Simulation summary

Formula, Space group, Functional, Surface energy weighted by Wulff facet area fractions [J/m2], Proportion of the equilibrium particle surface occupied by the dominant facet type [%], Equilibrium crystal shape (ECS) flatness, Particle elongation (Gibbs–Wulff construction), Sphericity of the Wulff shape, Formation energy of a 5-nanometer particle [eV atom⁻¹]
K2O5Si2, Cmme, r²SCAN, 0.26, 43, 1.02, 2.76, 0.73, -2.665
C6Cl6HfLiSc6Ta2, C2/m, r²SCAN, 0.45, 63, 4.06, 1, 0.63, -1.474